First-principles data

Crystal & Functional & Remark & d$_{NN}$(Ru) at the step foot [Å] & Bader atomic charge at the step foot [e] & Magnitude of the Hirshfeld-partitioned spin moment at the step foot [Bohr magnetons] \\
\hline
a single Ru adatom at a B step (with a triangular microfacet), with Mn in every third site of its edge, of Ru(0001) & PBEsol & functionals disagree on its spin; the added element's arrangement is assumed & 2.47 & -0.07 & 0.06 \\